First-principles data

- Cu (Fm-3m), (111) surface, 8.2 Å film: PET-MAD-S 1.6 (machine-learned potential) surface formation energy 1.6 J/m^2; vs experiment: Cu (Fm-3m): mean surface energy = 1.65 J/m² (solid-vapour)
- rock-salt ScN (Fm-3m), (110) surface, 7.9 Å film: GGA-PBEsol surface formation energy 3.0 J/m^2
- rutile VO2 (100), 4.6 Å film: GGA-PBE surface formation energy 0.6 J/m^2
- SrAuBi (11-20) (P6_3/mmc), 9.8 Å film: GGA-PBE surface formation energy 0.5 J/m^2
- C54 TiGe2 (Fddd), (010) surface, 4.3 Å film: vdW-DF2 (remark: doubtful: it includes the strain energy of another functional's geometry) surface formation energy 0.8 J/m^2
- InGaAs2 (11-20) (P3m1), 4.2 Å film: LDA (remark: doubtful: it includes the strain energy of another functional's geometry) surface formation energy 0.5 J/m^2
- rock-salt TiN (001) (Fm-3m), 12.7 Å film: SCAN (remark: doubtful: it includes the strain energy of another functional's geometry) surface formation energy 1.5 J/m^2
- FeSb2 (010) (Pnnm), 6.4 Å film: r²SCAN (remark: doubtful) surface formation energy 1.1 J/m^2
- Ge3Si2C (11-20) (P3m1), 7.4 Å film: GGA-PBEsol surface formation energy 1.0 J/m^2
- TaMoC2 (100) (Imm2), 8.8 Å film: PET-OMAD-S (machine-learned potential) surface formation energy 3.2 J/m^2
- cubic GaP (110), 13.5 Å film: PBE+D3(BJ) surface formation energy 1.0 J/m^2; vs experiment: surface energy = 1.9 J/m² (zinc-blende, (110) face)
- AuCuBi (100) (P4/nmm), 8.4 Å film: GGA-PBE (remark: doubtful: it includes the strain energy of another functional's geometry) surface formation energy 0.6 J/m^2
- RbGdS2 (11-20) (R-3m), 8.1 Å film: PET-OMat-S+D3(BJ) (machine-learned potential) surface formation energy 0.8 J/m^2
- TaNbN (100) (P4/nmm), 6.2 Å film: GGA-PBEsol surface formation energy 2.7 J/m^2
- In2Al3As4Sb (11-20) (R3m), 8.5 Å film: GGA-PBE surface formation energy 0.5 J/m^2
- Ni2GeSi (010) (Pmc2_1), 11.2 Å film: GGA-PBEsol (remark: doubtful: it includes the strain energy of another functional's geometry) surface formation energy 2.4 J/m^2
- MnP-type PdGe (100), 11.4 Å film: GGA-PBE (remark: doubtful: it includes the strain energy of another functional's geometry) surface formation energy 1.3 J/m^2
- Ni3Sn (0001) (P6_3/mmc), 6.3 Å film: GGA-PBE (remark: doubtful: it includes the strain energy of another functional's geometry) surface formation energy 1.3 J/m^2
- MgSiO3 (100) (C2/m), 6.3 Å film: MACE-MPA-0 (machine-learned potential) surface formation energy 0.2 J/m^2
- YFeNiSi2 (I-4m2), (100) surface, 7.7 Å film: RPBE (remark: doubtful: it includes the strain energy of another functional's geometry) surface formation energy 2.0 J/m^2
- Ga5As3Sb2 (Cm), (010) surface, 6.3 Å film: PBE+D3(BJ) (remark: doubtful: it includes the strain energy of another functional's geometry) surface formation energy 0.8 J/m^2
- marcasite LiO2 (001) (Pnnm), 3.9 Å film: GGA-PBEsol (remark: doubtful: it includes the strain energy of another functional's geometry) surface formation energy 0.4 J/m^2
- Ge2Sb2Te5 (010) (Cm), 12.0 Å film: GGA-PBEsol surface formation energy 0.2 J/m^2
- trirutile Li2TiF6 (001), 9.1 Å film: r²SCAN surface formation energy 0.3 J/m^2